First-principles data

With r²SCAN, we obtain for MnSi6 [Cmcm, orthorhombic] a computed band gap of 0.00 eV.
Calculations on H4CoNBr3 [P6_3, hexagonal] with r²SCAN yield an enthalpy of formation of -0.66 eV atom⁻¹.
Calculations on ordered Sc0.25Ga0.75N [P-43m, cubic] with HSE06 yield a computed band gap of 3.65 eV.
With MACE-MPA-0 (machine-learned potential), we obtain for Zn3Hf5 [P4/mmm, tetragonal] a frequency of the lowest Γ-point optical mode (negative values denote imaginary frequencies) of 52.86 1/cm.